Calculated properties

cesium monoxide (Cs2O) (R-3m), (11-20) slab, thickness t = 6.4 Å | r²SCAN | E_vac − E_VBM 2.18 eV
PbSnTe2 (P4/mmm) | CHGNet 0.3.0 (machine-learned potential) | average volume per atom 34.2 Å^3/atom
Cs2CdSe2O6 (R-3m) | PBEsol | static ε_r 8.5
ZnSnO3 (C2/m), (001) surface, 17.4 Å film | LDA | E_vac − E_VBM 8.00 eV